Computed values

When the (001) surface of Sr3AlN3 (space group C2/m) is calculated with the study of adsorption in HSE06 (starting from r2SCAN+rVV10's structures), the ΔE_O* (HSE06) is 0.48 eV.
When ordered Hf₀.₁₂₅Ti₀.₈₇₅ (space group P6̄m2) (slab: large) is calculated with r2SCAN, the Cl adsorption energy (r2SCAN) is -3.05 eV, the r2SCAN Ead(OH) is -2.96 eV and the r²SCAN adsorption energy difference ΔE_Cl − ΔE_OH is -0.09 eV.
When Cu₂Ni (space group Immm) is calculated with RPBE (remark: +0.12 eV on another face), the E_ads of OH (RPBE) is 0.33 eV.
We ran r2SCAN+rVV10 on MnMg₂N₂ (space group C2/m) and found that its calculated band gap Eg is 0.11 eV.